Simulation summary

1. the gas-phase ion-pair formation e⁻ + GaMe2(SiCl3) → GaMe(SiCl3)⁺ + CH3⁻ + e⁻: r²SCAN-D4//ωB97X-D3(BJ) (remark: not checked against measurements) thermochemical threshold at 0 K 9.58 eV
2. electron-induced loss of a singly charged fluorine cation from gas-phase GeHF3 leaving neutral GeHF2 and 2 free electrons: CCSD(T)//ωB97X-D3(BJ) (remark: not checked against measurements) thermochemical threshold at 0 K 22.91 eV
3. gas-phase dissociative electron attachment e⁻ + C2F5CH=CH2 → C2F5⁻ + C2H3, parent molecule: 3,3,4,4,4-pentafluoro-1-butene: r²SCAN-D4//ωB97X-D3(BJ) (remark: not checked against measurements) thermochemical threshold at 0 K 2.53 eV
4. the gas-phase dissociative ionization e⁻ + BF3(PMe3) → BF3 + PMe3⁺ + 2 e⁻: PBE0-D3(BJ)//ωB97X-D3(BJ) (remark: not checked against measurements) thermochemical threshold at 0 K 8.35 eV
5. gas-phase dissociative ionization e⁻ + GeMe3(NC4H8) → GeMe2(NC4H8)⁺ + CH3 + 2 e⁻, ligand: pyrrolidino: r²SCAN-D4//ωB97X-D3(BJ) (remark: not checked against measurements) thermochemical threshold at 0 K 8.63 eV
6. gas-phase dissociative electron attachment e⁻ + MoO2Et → MoO2 + C2H5⁻: B2GP-PLYP-D3(BJ)//ωB97X-D3(BJ) (remark: not checked against measurements) thermochemical threshold at 0 K 3.47 eV
7. EI fragmentation pathway AsS + e⁻ → As⁺ + S + 2e⁻ (gas phase): r²SCAN-D4//ωB97X-D3(BJ) (remark: not checked against measurements; an atom's spin-orbit lowering may be too small) thermochemical threshold at 0 K 14.08 eV
8. InH2(C2H4)⁻ + H dissociation channel of electron attachment to an isolated InH3(C2H4) molecule: B2GP-PLYP-D3(BJ)//ωB97X-D3(BJ) (remark: not checked against measurements) thermochemical threshold at 0 K 1.90 eV
9. gas-phase DEA channel Se(OH) + e⁻ → Se⁻ + OH: ωB97M-V//ωB97X-D3(BJ) (remark: not checked against measurements) thermochemical threshold at 0 K 0.83 eV
10. dissociative electron capture by gaseous ZrH2Cl to give ZrHCl + H⁻: ωB97M-V//ωB97X-D3(BJ) (remark: not checked against measurements; a structure keeps a stray imaginary mode) thermochemical threshold at 0 K 2.38 eV
11. the gas-phase dissociative ionization e⁻ + Ir(MeCp)(CO) → Ir(MeCp) + CO⁺ + 2 e⁻: ωB97M-V//ωB97X-D3(BJ) (remark: not checked against measurements; a ground state's spin is unsure) thermochemical threshold at 0 K 17.03 eV
12. the gas-phase dissociative ionization e⁻ + WO2 → WO + O⁺ + 2 e⁻: CCSD(T)//ωB97X-D3(BJ) (remark: not checked against measurements; some of this molecule's thresholds have a large triples correction; a ground state's spin is unsure) thermochemical threshold at 0 K 20.22 eV
13. the gas-phase dissociative ionization e⁻ + Ru(CO)5 → Ru(CO)4⁺ + CO + 2 e⁻: ωB97M-V//ωB97X-D3(BJ) (remark: not checked against measurements; far from the other functionals) thermochemical threshold at 0 K 8.42 eV
14. gas-phase dissociative electron attachment e⁻ + Ru(C4H6) → Ru⁻ + 1,3-C4H6, ligand: butadiene: B2GP-PLYP-D3(BJ)//ωB97X-D3(BJ) (remark: not checked against measurements; an atom's spin-orbit lowering may be too small) thermochemical threshold at 0 K 1.69 eV
15. gas-phase dissociative ionization e⁻ + RuCp(SiH3)(CO) → RuCp(SiH3)⁺ (rearranged) + CO + 2 e⁻: ωB97M-V//ωB97X-D3(BJ) (remark: not checked against measurements) thermochemical threshold at 0 K 9.06 eV
16. the gas-phase dissociative electron attachment e⁻ + Mo(NtBu)2Me → Mo(NtBu)Me + NtBu⁻: r²SCAN-D4//ωB97X-D3(BJ) (remark: not checked against measurements; the double hybrid and the other functionals disagree) thermochemical threshold at 0 K 4.45 eV